Calculations on a neutral Al atom on Si's site in clean silicon (001) 2×1 surface under an equibiaxial in-plane strain of −3.0% (surface cell area 2.22 nm²) with HSE06-D3(BJ)//r²SCAN+rVV10 (remark: r2SCAN+rVV10 missed its lab check; its electronic state is in doubt; may include the trapping of the dopant's carrier) yield a layer-9-to-top-layer segregation energy, negative values favour segregation of -1.33 eV, a segregation energy from the ninth to the third atomic layer (between the dimer rows), negative if favourable of -0.36 eV, a segregation energy from the ninth to the fourth atomic layer (between the dimer rows), negative if favourable of -0.24 eV and a segregation energy from layer 9 to layer 6, negative if favorable of -0.05 eV. Calculations on a neutral Pb atom on Si's site in clean Si(001)-2×1, strained by −1.5% in its plane (2.29 nm² cell) with rev-vdW-DF2//r²SCAN+rVV10 (remark: r2SCAN+rVV10 missed its lab check) yield a layer-9-to-top-layer segregation energy, negative values favour segregation of -1.93 eV, an E_seg(9→2), negative = favourable of -0.66 eV, a segregation energy from the ninth to the third atomic layer (between the dimer rows), negative if favourable of -0.41 eV, a segregation energy from the ninth to the third atomic layer (under a dimer row), negative if favourable of -0.34 eV, a segregation energy from the ninth to the fourth atomic layer (between the dimer rows), negative if favourable of -0.32 eV and an energy of the atom in the fourth layer under a dimer row relative to the ninth layer of 0.03 eV. Calculations on a neutral Te atom on Si's site in Br-covered Si(001)-2×1 (2.36 nm² cell) with r²SCAN+rVV10 (remark: this method missed its lab check) yield a layer-9-to-top-layer segregation energy, negative values favour segregation of -1.10 eV, an E_seg(9→2), negative = favourable of -0.47 eV, a segregation energy from the ninth to the third atomic layer (between the dimer rows), negative if favourable of -0.03 eV, a segregation energy from the ninth to the fourth atomic layer (between the dimer rows), negative if favourable of -0.13 eV, an energy of the atom in the fourth layer under a dimer row relative to the ninth layer of 0.02 eV and a segregation energy from layer 9 to layer 6, negative if favorable of 0.02 eV. Calculations on a neutral As atom on Si's site in clean Si(001)-2×1, strained by −1.5% in its plane (2.29 nm² cell) with HSE06-D3(BJ)//r²SCAN+rVV10 (remark: r2SCAN+rVV10 missed its lab check; a carrier lies partly on the slab's underside; its electronic state is in doubt; may include the trapping of the dopant's carrier) yield a segregation energy from the ninth atomic layer to the top atomic layer (negative if favourable) of -1.37 eV, an E_seg (9th → 2nd atomic layer), negative when favorable of -0.39 eV, a segregation energy from the ninth atomic layer to the third atomic layer (between the dimer rows), negative if favorable of -0.09 eV, a segregation energy from the ninth atomic layer to the third atomic layer (under a dimer row), negative if favorable of -0.34 eV, a segregation energy from the ninth atomic layer to the fourth atomic layer (between the dimer rows), negative if favorable of -0.13 eV and a fourth-layer under-dimer-row segregation energy relative to the ninth layer, negative if favourable of -0.41 eV. With rev-vdW-DF2//r²SCAN+rVV10, we obtain for a neutral In atom on Si's site in Si(001)-2x1:Br (surface cell area 2.36 nm²) (remark: r2SCAN+rVV10 missed its lab check) a layer-9-to-top-layer segregation energy, negative values favour segregation of -0.72 eV, an E_seg(9→2), negative = favourable of -0.22 eV, a segregation energy from the ninth to the third atomic layer (between the dimer rows), negative if favourable of -0.31 eV, a segregation energy from the ninth to the third atomic layer (under a dimer row), negative if favourable of 0.04 eV, a segregation energy from the ninth to the fourth atomic layer (between the dimer rows), negative if favourable of -0.26 eV and an energy of the atom in the fourth layer under a dimer row relative to the ninth layer of 0.12 eV.